r2SCAN gives GaRu3Ge2 (#123) an unscreened Drude plasma energy of 6.45 eV, a minimum principal-axis bare plasma energy ħω_p,min of 5.99 eV, a solar absorptance α_s (opaque) of 42 %, a daylight transmittance of a 10 nm film of 28 % and a mean interband ε″ (800–2500 nm) of 9.0. r²SCAN+rVV10 shifted to the HSE06 gap gives K3HBrCl (#11) a long-wavelength index of refraction of 1.58, an optical permittivity ε_opt of 2.49, a refractive index at 589 nm of 1.60, a long-wavelength Δn of 0.009, a birefringence at 589 nm of 0.011 and a V-number of 33. r2SCAN predicts that GaZn2Rh4Zr (#123) (remark: metallic, and in good metals electrons carry most of the heat) has a B/G ratio of 2.40, a longitudinal acoustic velocity of 5.49 km s⁻¹, a transverse elastic wave velocity v_t of 2.84 km s⁻¹, a mean sound speed of 3.18 km s⁻¹, a Θ_D of 390 K and a κ_L,min of 1.1 W m-1 K-1. r²SCAN with spin–orbit coupling gives Fe7RhN2 (Fm-3m) a net spin magnetization of 2.12 T. r²SCAN+rVV10 predicts that TcKRbBr6 (#163) has an electron effective mass m* of 18.00 m₀. r2SCAN gives Ni2CaSb (#166) a lightness (L*) of 70, a CIELAB a* of 4, a CIELAB b* of -3 and a CIELAB chroma of 5. r2SCAN gives Cu4Sr3As4 (#164) a copper 3d occupation number per atom of 9.7, a band center ε_3d − E_F of occupied Cu states of -2.93 eV, an arsenic 4s occupation number per atom of 1.7, a band center ε_4s − E_F of occupied As states of -10.91 eV, an arsenic 4p occupation number per atom of 4.5 and a band center ε_4p − E_F of occupied As states of -2.74 eV. r²SCAN shifted to the HSE06 gap predicts that MgRa2B6O12 (#148) has an ordinary-ray index of refraction at a wavelength of 589 nm of 1.72 and a refractive index n in the crystallographic c direction at λ = 589 nm of 1.63. r2SCAN predicts that Zn2PtLa (#63) has an enthalpy of formation of -0.77 eV per atom. r2SCAN gives TiWIr6 (P-6m2) an Ir–Ir nearest-neighbor distance of 2.71 Å, a d_NN(W–Ir) of 2.71 Å and a d_NN(Ti–Ir) of 2.72 Å. r²SCAN+rVV10 gives La4PSe3 (Cmmm) a d_NN(La–P) of 2.94 Å and a d_NN(La–Se) of 3.04 Å. r²SCAN+U gives W2VTlO8 (#164) a valence-band separation E_v1 − E_v2 within the VBM spin channel of 0.05 eV.